{"formula": "rhombohedral CrCl3", "sg": "R-3", "case": "neutral Cl vacancy, 32-atom cell", "xc": "DFT (LDA)", "calculated E_gap (HOMO-LUMO) [eV]": 0.000}